Computed values

1. Al₆P₅As (C222): GFN1-xTB (tight binding) G_Hill 36.57 GPa, Hill-averaged Young's modulus 93.33 GPa, Poisson's ratio (Voigt–Reuss–Hill average) 0.276, hardness (Vickers, empirical estimate) 5.522 GPa, polycrystalline longitudinal elastic wave velocity v_l 6.840 km s⁻¹, polycrystalline shear wave velocity 3.804 km s⁻¹